DFT results

r²SCAN+rVV10 predicts that the reaction O-H* + VOCl3 → O-VOCl2* + HCl (first ligand exchange) on SiO$_2$(101) surface (α-cristobalite) bearing 4.9 OH/nm² as single silanols (1.63 nm² cell) (remark: this method missed its lab check on barriers) has an activation energy from the adsorbed state of 0.58 eV, a TS energy vs. separated reactants of 0.05 eV, a reverse activation barrier measured from the adsorbed final state of 0.57 eV and an energetic span of the reaction path, desorption included (largest rise from any state to a later one) of 0.58 eV.